{"formula": "o-HfO₂", "sg": "Pca2₁", "case": "complex formed by C incorporated on the O sublattice and F incorporated on the O sublattice, in its lowest form at each charge", "xc": "DD-r²SCAN", "remark": "not checked against measurements", "lowest principal elastic dipole moment at charge +1 and E_F = E_v (positive sign: defect expands the lattice) [eV]": 3.2, "intermediate principal double-force moment of the defect (elastic dipole, positive = expansive), charge +1, Fermi level at the top of the valence band [eV]": 11.1, "largest eigenvalue of the defect force-dipole tensor at charge +1, with the Fermi level at the valence band edge (positive when the defect expands the lattice) [eV]": 15.9}
{"formula": "cubic Y2O3", "sg": "Ia-3", "case": "N on O's site next to a vacancy of O, in its lowest form at each charge", "xc": "HSE06", "remark": "the supercell may bias an open shell's anisotropy; not checked against measurements", "lowest eigenvalue of the elastic dipole tensor in charge state 0 (positive for lattice expansion) [eV]": 1.7, "median of the three elastic dipole tensor eigenvalues for the defect with charge 0 (positive when the crystal tends to expand) [eV]": 2.8, "elastic dipole tensor, max. principal value (q = 0, > 0 for expansion) [eV]": 5.8}
{"formula": "α-Al2O3", "sg": "R-3c", "case": "C on Al's site next to interstitial O, in its lowest form at each charge", "xc": "DD-r²SCAN", "remark": "not checked against measurements", "lowest principal elastic dipole moment at charge +1 and E_F = E_v (positive sign: defect expands the lattice) [eV]": 11.2, "intermediate principal double-force moment of the defect (elastic dipole, positive = expansive), charge +1, Fermi level at the top of the valence band [eV]": 15.7, "largest eigenvalue of the defect force-dipole tensor at charge +1, with the Fermi level at the valence band edge (positive when the defect expands the lattice) [eV]": 19.9}
{"formula": "cubic diamond (C)", "case": "substitutional Hg impurity, in its lowest form at each charge", "xc": "DD-r²SCAN", "lowest principal elastic dipole moment at charge -1 and E_F = E_v (positive sign: defect expands the lattice) [eV]": 41.2, "intermediate principal double-force moment of the defect (elastic dipole, positive = expansive), charge -1, Fermi level at the top of the valence band [eV]": 55.6, "largest eigenvalue of the defect force-dipole tensor at charge -1, with the Fermi level at the valence band edge (positive when the defect expands the lattice) [eV]": 55.6}
{"formula": "4H-SiC", "sg": "P63mc", "case": "O on C's site next to P on Si's site, in its lowest form at each charge", "xc": "r2SCAN", "remark": "the pair may not be bound; not checked against measurements", "lowest principal elastic dipole moment at charge +3 and E_F = E_v (positive sign: defect expands the lattice) [eV]": -14.3, "intermediate principal double-force moment of the defect (elastic dipole, positive = expansive), charge +3, Fermi level at the top of the valence band [eV]": 0.0, "largest eigenvalue of the defect force-dipole tensor at charge +3, with the Fermi level at the valence band edge (positive when the defect expands the lattice) [eV]": 11.0}
{"formula": "c-Si", "case": "complex formed by a substitutional N impurity and a substitutional Sn impurity, in its lowest form at each charge", "xc": "DD-r²SCAN", "lowest eigenvalue of the elastic dipole tensor in charge state 0 (positive for lattice expansion) [eV]": -11.1, "median of the three elastic dipole tensor eigenvalues for the defect with charge 0 (positive when the crystal tends to expand) [eV]": -11.1, "elastic dipole tensor, max. principal value (q = 0, > 0 for expansion) [eV]": 0.9}
{"formula": "β-Si3N4", "sg": "P63/m", "case": "C on Si's site, in its lowest form at each charge", "xc": "r2SCAN", "remark": "the supercell may bias an open shell's anisotropy; not checked against measurements", "lowest principal elastic dipole moment at charge +1 and E_F = E_v (positive sign: defect expands the lattice) [eV]": -22.1, "intermediate principal double-force moment of the defect (elastic dipole, positive = expansive), charge +1, Fermi level at the top of the valence band [eV]": -7.5, "largest eigenvalue of the defect force-dipole tensor at charge +1, with the Fermi level at the valence band edge (positive when the defect expands the lattice) [eV]": 5.2}
{"formula": "β-Ga₂O₃", "case": "complex formed by Mg incorporated on the Ga sublattice and N incorporated on the O sublattice, in its lowest form at each charge", "xc": "DD-r²SCAN", "remark": "the supercell may bias an open shell's anisotropy; not checked against measurements", "lowest principal elastic dipole moment at charge +3 and E_F = E_v (positive sign: defect expands the lattice) [eV]": 6.5, "intermediate principal double-force moment of the defect (elastic dipole, positive = expansive), charge +3, Fermi level at the top of the valence band [eV]": 15.6, "largest eigenvalue of the defect force-dipole tensor at charge +3, with the Fermi level at the valence band edge (positive when the defect expands the lattice) [eV]": 24.9}
{"formula": "monoclinic ZrO2", "sg": "P21/c", "case": "Ge on Zr's site next to a vacancy of O, in its lowest form at each charge", "xc": "DD-r²SCAN", "remark": "not checked against measurements", "lowest eigenvalue of the elastic dipole tensor in charge state 0 (positive for lattice expansion) [eV]": 1.6, "median of the three elastic dipole tensor eigenvalues for the defect with charge 0 (positive when the crystal tends to expand) [eV]": 5.1, "elastic dipole tensor, max. principal value (q = 0, > 0 for expansion) [eV]": 6.5}
{"formula": "hexagonal La2O3", "sg": "P-3m1", "case": "Si on La's site next to a vacancy of La, in its lowest form at each charge", "xc": "r2SCAN", "remark": "not checked against measurements", "lowest principal elastic dipole moment at charge -2 and E_F = E_v (positive sign: defect expands the lattice) [eV]": -11.4, "intermediate principal double-force moment of the defect (elastic dipole, positive = expansive), charge -2, Fermi level at the top of the valence band [eV]": -6.3, "largest eigenvalue of the defect force-dipole tensor at charge -2, with the Fermi level at the valence band edge (positive when the defect expands the lattice) [eV]": -0.1}
{"formula": "wurtzite GaN", "sg": "P63mc", "case": "interstitial Mo, in its lowest form at each charge", "xc": "HSE06", "remark": "not checked against measurements", "lowest principal elastic dipole moment at charge +1 and E_F = E_v (positive sign: defect expands the lattice) [eV]": 14.8, "intermediate principal double-force moment of the defect (elastic dipole, positive = expansive), charge +1, Fermi level at the top of the valence band [eV]": 24.9, "largest eigenvalue of the defect force-dipole tensor at charge +1, with the Fermi level at the valence band edge (positive when the defect expands the lattice) [eV]": 24.9}
{"formula": "monoclinic ordered Hf₀.₅Zr₀.₅O₂", "sg": "Pc", "case": "complex formed by F incorporated on the O sublattice and W incorporated on the Hf sublattice, an ordered alloy, in its lowest form at each charge", "xc": "r2SCAN", "remark": "the supercell may bias an open shell's anisotropy; not checked against measurements", "lowest principal elastic dipole moment at charge +1 and E_F = E_v (positive sign: defect expands the lattice) [eV]": -6.4, "intermediate principal double-force moment of the defect (elastic dipole, positive = expansive), charge +1, Fermi level at the top of the valence band [eV]": -1.6, "largest eigenvalue of the defect force-dipole tensor at charge +1, with the Fermi level at the valence band edge (positive when the defect expands the lattice) [eV]": 0.3}
{"formula": "alpha-quartz SiO2", "sg": "P3221", "case": "N on O's site next to P on Si's site, in its lowest form at each charge", "xc": "r2SCAN", "remark": "not checked against measurements", "lowest eigenvalue of the elastic dipole tensor in charge state 0 (positive for lattice expansion) [eV]": -2.7, "median of the three elastic dipole tensor eigenvalues for the defect with charge 0 (positive when the crystal tends to expand) [eV]": -0.9, "elastic dipole tensor, max. principal value (q = 0, > 0 for expansion) [eV]": 0.7}
{"formula": "cubic In₂O₃", "case": "Pb incorporated on the In sublattice, in its lowest form at each charge", "xc": "r2SCAN", "remark": "not checked against measurements", "lowest principal elastic dipole moment at charge +1 and E_F = E_v (positive sign: defect expands the lattice) [eV]": 3.4, "intermediate principal double-force moment of the defect (elastic dipole, positive = expansive), charge +1, Fermi level at the top of the valence band [eV]": 3.6, "largest eigenvalue of the defect force-dipole tensor at charge +1, with the Fermi level at the valence band edge (positive when the defect expands the lattice) [eV]": 4.0}
{"formula": "w-AlN", "case": "Ga incorporated on the Al sublattice, in its lowest form at each charge", "xc": "r2SCAN", "remark": "not checked against measurements", "lowest eigenvalue of the elastic dipole tensor in charge state 0 (positive for lattice expansion) [eV]": 2.2, "median of the three elastic dipole tensor eigenvalues for the defect with charge 0 (positive when the crystal tends to expand) [eV]": 2.2, "elastic dipole tensor, max. principal value (q = 0, > 0 for expansion) [eV]": 3.1}
{"formula": "InGaZnO4", "sg": "P2/m", "case": "Ag on Ga's site, with its cations ordered, in its lowest form at each charge", "xc": "HSEsol", "remark": "the supercell may bias an open shell's anisotropy; not checked against measurements", "lowest principal elastic dipole moment at charge -1 and E_F = E_v (positive sign: defect expands the lattice) [eV]": 5.3, "intermediate principal double-force moment of the defect (elastic dipole, positive = expansive), charge -1, Fermi level at the top of the valence band [eV]": 11.1, "largest eigenvalue of the defect force-dipole tensor at charge -1, with the Fermi level at the valence band edge (positive when the defect expands the lattice) [eV]": 15.1}